First-principles data

Q: What does r2SCAN meta-GGA give for trigonal WMo2 (P-3m1) (remark: doubtful)?
A: The mean magnitude of the group velocity on the Fermi surface is 8.117 10⁵ m/s.

Task: estimate the DFT (PBEsol) result for cubic LaIn3 (Pm-3m) (remark: doubtful).
Answer: mean magnitude of the group velocity on the Fermi surface 5.820 10⁵ m/s

Task: estimate the PBE+rVV10L result for NiAs-type MoN (remark: doubtful).
Answer: mean magnitude of the group velocity on the Fermi surface 3.561 10⁵ m/s

Task: estimate the DFT (PBEsol) result for NiCoO2 (R-3m).
Answer: mean magnitude of the group velocity on the Fermi surface 2.290 10⁵ m/s